* AlGaSe₂Te (R3m, rhombohedral), on the lattice of ScGaSe2Te: PBE+D3(BJ) mean distance to the nearest neighbour 2.649 Å, mean distance from the Al site to its 6 nearest neighbours 2.659 Å
* Ta₂NbGe₆ (C222, orthorhombic): LDA formation energy -0.36 eV/atom
* hcp Hf (P63/mmc): PBE density of states within about 0.2 eV of the Fermi level 0.797 states/eV per atom
* KAsGeO (R3m, rhombohedral): r2SCAN hole mass (harmonic mean over directions) 1.014 m_e